GB diffusion of Cl in fcc Rh, Σ9 (221)[1-10] symmetric tilt boundary
functional: RPBE
remark: the same calculation in r2SCAN missed its lab check
segregation energy, E_seg, with respect to the most stable bulk site in Rh (negative for attraction): -1.11 eV